Simulation summary

DFT (r2SCAN) predicts that the (100) surface of ThRu2P2 (Pnma) has a surface energy γ of 1.59 J/m^2.
r²SCAN+rVV10 gives the (331) face of fluorite-type BaF2 a surface energy γ of 0.55 J/m^2. In experiments on BaF2 (Fm-3m), the surface energy is 0.28 J/m² (experimental).
DFT (r2SCAN) predicts that the (100) face of Ba8HfIr4Ta3O24 (Pm-3m) has a surface energy γ of 1.31 J/m^2.
DFT (r2SCAN) gives the (110) face of B20 RhSi (P2_13) a surface energy γ of 1.63 J/m^2.
DFT (r2SCAN) predicts that the (21-6) surface of Li6Mg2Cd3ZnTe6Br6 (Pm) has a surface energy γ of 0.24 J/m^2.
DFT (r2SCAN) predicts that the (100) face of AlSiCN (Pmn2_1) has a surface energy γ of 2.59 J/m^2.
DFT (r2SCAN) predicts that the (213) face of Hf2Ni2InSb (I-42d) (spin polarization neglected) (remark: may be polar) has a surface energy γ of 2.02 J/m^2.
r²SCAN+rVV10 predicts that the (10-13) face of Cs2Au (P6_3/mmc) has a surface energy γ of 0.09 J/m^2.
r²SCAN+rVV10 gives the (2-10) face of GdCuHg7Cd3Te4Se8 (P1) a surface energy γ of 0.30 J/m^2.
r²SCAN+rVV10 predicts that the (01-12) face of Chevrel-phase Mo3Te4 has a surface energy γ of 0.57 J/m^2.
r²SCAN+rVV10 predicts that the (100) face of Ba2TiGeO6 (Pm-3m) has a surface energy γ of 1.29 J/m^2.
r²SCAN+rVV10 predicts that the (100) surface of Sr4Mg2WTeO12 (P-1) has a surface energy γ of 1.56 J/m^2.
r²SCAN+U+rVV10 gives the (111) face of CuCrO4 (P-1) a surface energy γ of 0.45 J/m^2.
DFT (r2SCAN) gives the (11-23) surface of Tm3AlO6 (R-3) a surface energy γ of 1.49 J/m^2.
DFT (r2SCAN) gives the (1-11) face of Zr7Sn15TaTcO48 (P1) a surface energy γ of 1.16 J/m^2.
r²SCAN+rVV10 predicts that the (211) face of Zn3As2Se6 (I-43m) (remark: may be polar) has a surface energy γ of 0.63 J/m^2.
DFT (r2SCAN) gives the (001) surface of NaAgBeSiS4 (I-4) a surface energy γ of 0.53 J/m^2.
r²SCAN+rVV10 predicts that the (102) surface of TlY2Cl7 (P21/c) has a surface energy γ of 0.28 J/m^2.
r²SCAN+rVV10 predicts that the (111) surface of Mg4ON2 (Fd-3m) has a surface energy γ of 1.98 J/m^2.
DFT (r2SCAN) predicts that the (0001) face of Ti5C4O2 (R-3m) has a surface energy γ of 0.04 J/m^2.
DFT (r2SCAN) gives the (31-1) surface of Ca2Ge3O8 (C2/m) a surface energy γ of 0.82 J/m^2.
r²SCAN+rVV10 gives the (0001) face of Pb2NbSe2 (R3m) a surface energy γ of 0.42 J/m^2.
DFT (r2SCAN) gives the (100) face of Lu2Th(CN2)5 (Pmmm) a surface energy γ of 0.71 J/m^2.
DFT (r2SCAN) gives the (100) face of Re25Cd4 (I-43m) a surface energy γ of 2.54 J/m^2.